Crystal  Symmetry  System  Method  Result
Ru  P63/mmc  solute Mo on the (0001) surface, unreconstructed, with the A step (close-packed, with a square microfacet), on the vicinal (01-19) surface with terraces 10.5 Å wide on average, between A and B steps in turn, one Mo per 8.1 Å of step, with Mo as an adatom on the terrace, in an fcc hollow  GGA-PBEsol  height h above the ideal (unrelaxed) terrace 1.67 angstrom; shortest molybdenum-ruthenium distance 2.32 angstrom
Cu  Fm-3m  adsorbed atomic F on the (100) surface, unreconstructed, with the step along [011], on the vicinal (9 -1 1) surface with terraces 11.4 Å wide, one F per 7.6 Å of step, with F in the terrace's middle, bonded to 1 Cu of the terrace  GGA-PBEsol  height h above the ideal (unrelaxed) terrace 1.86 angstrom; shortest fluorine-copper distance 1.82 angstrom